Calculated properties

Formula & Symmetry & Case & Functional & Remark & ¹⁷⁷Hf Fermi contact hyperfine interaction [MHz] & ¹⁷⁷Hf anisotropic hyperfine parameter b (A∥ = a + 2b) [MHz] \\
\hline
HfO2 & Pca21 & C on O's site next to Y on Hf's site, charge 0, spin 1/2, on the O site with 4 Hf at a mean 2.18 Å, about C1 symmetry, nucleus: Hf with 7 O at 1.99 to 2.26 Å, 4.54 Å from the atom with the most spin & HSE06 & the electron may be partly the host's own; the isotropic part lacks core polarization & 10.0 & 0.88 \\